Computed values

Q: What does DFT-HSE06 give for the (Vac_N–Mg_Ga) defect complex in GaN (charge +1, spin 1/2, about Cs symmetry, nucleus: Ga with 3 N at 1.89 Å, 3.55 Å from the atom with the most spin) (remark: this charge is never the stable one; the isotropic part lacks core polarization)?
A: The ⁶⁹Ga isotropic hyperfine coupling is -5.81 MHz and the anisotropic part (A∥ − a_iso)/2 of the ⁶⁹Ga hyperfine interaction is 22.8 MHz.